When cadmium zinc oxide (CdZn$_{2}$O$_{3}$) (Imm2) (gap: HSE06, wavelength: 589, thickness: 500) is calculated with an independent-particle absorption spectrum (r2SCAN+rVV10, shifted to HSE06's gap), the calculated height of the onset of absorption above the band gap is 0.00 eV, the refractive index at 589 nm is 2.30 and the birefringence at 589 nm is 0.015. When magnesium zinc telluride (MgZn$_{2}$Te$_{3}$) (Cc) (gap: HSE06, wavelength: 365, thickness: 500) is calculated with an independent-particle absorption spectrum (r2SCAN, shifted to HSE06's gap), the calculated height of the onset of absorption above the band gap is 0.04 eV, the refractive index at 365 nm is 3.52 and the birefringence at 365 nm is 0.105.